Computed values

monoclinic Sr2CaSnTe4 (P2/m, No. 10), lead at the tin position, on 1 of 4 sublattice sites by vdW-DF (remark: doubtful: it includes the strain energy of another functional's geometry) -> substitution energy E_sub -0.37 eV
BaCaP2 (P-6m2) by MACE-MPA-0 (machine-learned potential) -> bulk modulus 48 GPa
rhombohedral Cu2ZnO4 (R3m, No. 160), neutral oxygen vacancy (site 2 of 4), 28-atom supercell, referenced to the pure elements by HSE (remark: doubtful: it includes the strain energy of another functional's geometry) -> E_f -1.74 eV
Na2LiCa6N3Se3 (C2/m) by PET-OMAD-S (machine-learned potential) -> V/N 19.4 Å³ per atom
triclinic Ir3Sn4 (P-1, No. 2) by BEEF-vdW -> density of states within about 0.4 eV of the Fermi energy 0.530 states/eV per atom
trigonal TiVInC (P-3m1, No. 164), neutral titanium vacancy, 32-atom supercell, referenced to the pure elements by PET-OMat-S (machine-learned potential) -> E_f 4.56 eV
Co4PtAl5 (P4/mmm), (110) surface, 4.0 Å film by optB86b-vdW+SOC -> density of states within about 0.2 eV of the Fermi energy 1.064 states/eV per atom, largest atomic spin magnetic moment 1.006 μB, maximum absolute site-resolved orbital moment m_orb 0.053 μB
B1 indium monoselenide, lithium at the indium position, on 1 of 16 sublattice sites by GGA-PBEsol -> density of states within about 0.4 eV of the Fermi energy 0.391 states/eV per atom